Computed values

crystal & space group & functional & remark & result \\
\hline
ordered BaSe0.25Te0.75 & Cmmm & DFT (PBEsol) & doubtful & electron effective mass 0.36 m_e \\
Hf3TaC4 & P4/mmm & SCAN & - & density of states within about 0.2 eV of the Fermi level 0.178 states/eV per atom \\